DFT results

crystal & symmetry & system & method & volume [Å³/atom] \\
\hline
CaAg6Ge2 & P4/mmm & -1% biaxial strain in the (001) plane & r2SCAN & 18.9 \\
Zr$_2$Ta$_2$C$_3$ & C2/m, No. 12 & at 1.5 GPa & SevenNet-0 (machine-learned potential) & 13.6 \\